Calculations on the band of the skeletal bend at C bonded to three C and Hf (mixed with the C-C stretch of CH3 bonded to C; the higher in wavenumber of 2 such; 2 modes per cell) at the reacting site after the step O-H* + Hf(MeCp)2Me(OMe) → O-Hf(MeCp)Me(OMe)* + MeCpH on Q³ α-cristobalite SiO2(101) surface (4.9 SiOH nm⁻²) (1.6 nm² supercell) with DFT (PBEsol) (remark: not checked against measurements; the product may have lower forms) yield an out-of-plane IR intensity per cell of 1.1 km/mol.